Computed values

Task: estimate the GGA-PBEsol result for a sheet of Mo3WP4Br4 (remark: doubtful: it includes the strain energy of another functional's geometry).
Answer: mixing energy relative to isostructural MoPBr and WPBr sheets -2.363 meV per atom